DFT results

According to HSE06, ordered Ga₀.₅Al₀.₅P₀.₅As₀.₅(112̄0) surface in P3m1, no. 156 (7.8 Å slab) has a surface energy of 0.72 J/m2.
According to GGA-PBEsol, La₂FeAlO₆(100) surface in I4/m, no. 87 (5.4 Å slab) (remark: not the ground state) has a surface energy of 0.99 J/m2.
According to vdW-DF2, ordered Mg₀.₂₅Cd₀.₂₅Zn₀.₅Te(112̄0) surface in P3m1, no. 156 (4.4 Å slab) (remark: doubtful: it includes the strain energy of another functional's geometry) has a surface energy of 0.22 J/m2.
At the r²SCAN level, MgPtO₃(112̄0) surface in R3c, no. 161 (10.3 Å slab) shows a surface energy of 2.09 J/m2.
At the r2SCAN+D3(BJ) level, the (10-10) surface of Hf3IrAl3Si2 in P-62m (22.7 Å film) shows a surface energy of 1.93 J/m2.
At the LDA level, Ca₄Zn₃In(100) surface in I4/mmm, no. 139 (5.2 Å slab) (remark: doubtful: it includes the strain energy of another functional's geometry) shows a surface energy of 0.94 J/m2.
At the rMS-RPBEl level, TiNbAu(100) surface in P4/nmm, no. 129 (8.3 Å slab) (remark: doubtful: it includes the strain energy of another functional's geometry) shows a surface energy of 2.07 J/m2.
At the PET-MAD-S 1.6 (machine-learned potential) level, La₂IrPd(010) surface in P2₁/m, no. 11 (4.4 Å slab) shows a surface energy of 0.88 J/m2.
According to HSE06, the (110) surface of BaCd2 in Imma (6.6 Å film) (remark: doubtful: it includes the strain energy of another functional's geometry) has a surface energy of 0.59 J/m2.
At the r²SCAN level, Ra₂TeH₂(101) surface in I4/mmm, no. 139 (12.7 Å slab) shows a surface energy of 0.49 J/m2.
At the MACE-MPA-0 (machine-learned potential) level, the (110) surface of Sc2HfIn3 in P4/mmm (8.9 Å film) shows a surface energy of 1.07 J/m2.
At the r²SCAN level, PdCu₄Zn₅(110) surface in P4/mmm, no. 123 (6.3 Å slab) (remark: doubtful: the cells may differ in a second way, such as a distortion that only some of them made, so their differences needn't come from the stated change) shows a surface energy of 1.30 J/m2.
According to r²SCAN, BaPt₂GeBi(100) surface in P2₁/m, no. 11 (19.1 Å slab) has a surface energy of 0.63 J/m2.
At the LAK level, ordered GeS₀.₅Te₀.₅(100) surface in P2₁/m, no. 11 (11.5 Å slab) (remark: doubtful: it includes the strain energy of another functional's geometry) shows a surface energy of 0.02 J/m2.
At the mBEEF level, Pd₂AgGa(110) surface in P4/mmm, no. 123 (6.2 Å slab) (remark: doubtful: it includes the strain energy of another functional's geometry) shows a surface energy of 1.01 J/m2.
According to GGA-PBEsol, MnAuCuAl(110) surface in F4̄3m, no. 216 (8.6 Å slab) has a surface energy of 1.47 J/m2.
According to HSE03, Co₃Ni(112̄0) surface in R3̄m, no. 166 (7.3 Å slab) (remark: doubtful: it includes the strain energy of another functional's geometry) has a surface energy of 1.92 J/m2.
According to r2SCAN+SOC, Ti₂NbZn(100) surface in I4/mmm, no. 139 (7.9 Å slab) has a surface energy of 2.01 J/m2.
At the r2SCAN+SOC level, BaGa₃Al(100) surface in I4mm, no. 107 (6.8 Å slab) shows a surface energy of 0.79 J/m2.
According to HSEsol, NbFeNi₂(100) surface in I4/mmm, no. 139 (9.0 Å slab) (remark: doubtful: it includes the strain energy of another functional's geometry) has a surface energy of 2.58 J/m2.
According to GGA-PBEsol, Gd₂OS₂(010) surface in P2₁/c, no. 14 (10.4 Å slab) has a surface energy of 1.09 J/m2.
At the GGA-PBEsol level, SrNiCu₂(112̄0) surface in R3m, no. 160 (10.3 Å slab) shows a surface energy of 1.22 J/m2.
According to r2SCAN+rVV10, the (10-10) surface of Ni5Al in P-62m (14.9 Å film) (remark: doubtful: it includes the strain energy of another functional's geometry) has a surface energy of 2.87 J/m2.
According to r2SCAN+D3(BJ)-ATM, TaAu₅(110) surface in C2/m, no. 12 (5.6 Å slab) (remark: doubtful: it includes the strain energy of another functional's geometry) has a surface energy of 1.39 J/m2.